DFT results

Formula, Symmetry, Case, Functional, Remark, Result
Si(111) covered by 1 ML F (one per top Si atom), -, "etch step (*Si)2SiF2 + H(g) → (*Si)SiHF2 + *Si• (H• breaking the Si-Si back bond; once the site has reacted with 1 F2), simulation cell with a 1.15 nm² cross-section parallel to the surface", HSE06-D3(BJ)//r2SCAN+rVV10 with a CCSD(T) cluster correction, not checked against measurements; an adsorbed atom starts beneath the surface, reaction energy (from the separated reactants to the product) -1.51 eV
the gas-phase reaction Lu(OEt)3 → Lu(OH)(OEt)2 + C2H4, -, -, ωB97M(2)//PBE0-D3(BJ), not checked against measurements, activation enthalpy at 298 K (one step) 277.1 kJ/mol
"hydroxylated bixbyite In2O3(111), with 3.4 bridging OH per nm², after replacing 3.4 OH per nm² by Cl", -, "reaction OH(surface) + HCl(g) → Cl(surface) + H2O(g), 1.78 nm² cell", HSE06//r2SCAN+rVV10, not checked against measurements, mean reaction energy (from zero up to this coverage) -0.72 eV; mean reaction energy (from 2.3 per nm² up to this coverage) -0.38 eV
amorphous hydrogenated silicon carbonitride (a-SiCN:H) containing 39 at.% hydrogen (Si36N22C28H54 model), -, "reaction Si-N + HBr → Si-Br + H-N of one molecule with one Si-N bond, avg. over 3 typical bond sites", r2SCAN+rVV10, this method missed its lab check on reaction energies; the glass is a bond-switching model; many such bonds gave no path, "reaction energy (from the free gas and the empty glass, negative if favourable) -0.31 eV"
substitutional H on an O site (H_O) in low-density amorphous InGaZnO4 (5.24 g/cm³), -, "EF − E_CBM = 0, vs. ½O2 and ½H2", HSE06 (relaxed in HSE06), "a learned potential made the glass; not checked against measurements; some of its traps are shallow in r2SCAN, and may ionise in a larger cell", standard deviation over sites of the formation energy (charge -1) 0.51 eV
quartz (SiO2), "P3221, trigonal", "pair made of interstitial O and substitutional C on the Si site (O_i–C_Si), ground-state configuration in each charge state", DD-r2SCAN, the supercell may bias an open shell's anisotropy; not checked against measurements, "lowest principal value of the elastic dipole (positive if it expands the crystal) (charge +1, Fermi level at the valence band top) -9.3 eV; middle principal value of the elastic dipole (positive if it expands the crystal) (charge +1, Fermi level at the valence band top) -4.0 eV; highest principal value of the elastic dipole (positive if it expands the crystal) (charge +1, Fermi level at the valence band top) 8.2 eV"
"H–Hf pair (neutral atoms, isolated)", -, "Φ = V/VC, with VC the bare-nucleus Coulomb repulsion, lowest electronic state found", scalar-relativistic r2SCAN, "not checked against measurements; lacks spin-orbit coupling, which matters here", screening function (1 Å apart) 0.00842; screening function (1.1 Å apart) 0.00490; screening function (1.2 Å apart) 0.00216; screening function (1.3 Å apart) 2.79e-05; screening function (1.4 Å apart) -0.00161
"aqueous cleavage of the Si-C bond of Si(OH)3-C≡CH (a cluster model of a low-k film, as made or after a plasma) by HF", -, "plus 3 explicit H2O, etchant conc. 1 M, proceeding associatively", DLPNO-CCSD(T)/CBS//B3LYP-D4 plus ωB97M-V/SMD solvation, this method missed its lab check, "Gibbs energy barrier at 25 °C (largest rise from the reactants or any minimum reached first) 91.7 kJ/mol; log10 of the Eyring rate per bond in s⁻¹ (25 °C, 1 mol/L of etchant) -3.3"